Calculated properties

tetragonal Ti$_3$Fe$_2$Cu (space group P4/mmm, #123)
functional: r²SCAN
ρ × λ (worst axis): 11.5 ×10⁻¹⁶ Ω m²
current spin polarisation P: 54 %

orthorhombic La$_6$Ag$_5$ (space group Immm, #71)
functional: r²SCAN
ρ × λ (worst axis): 23.8 ×10⁻¹⁶ Ω m²

orthorhombic SrMg$_4$Cu (space group Pmma, #51)
functional: r²SCAN
ρ × λ (worst axis): 28.7 ×10⁻¹⁶ Ω m²

orthorhombic YCrB$_4$ (space group Pbam, #55)
functional: r²SCAN
ρ × λ (worst axis): 291 ×10⁻¹⁶ Ω m²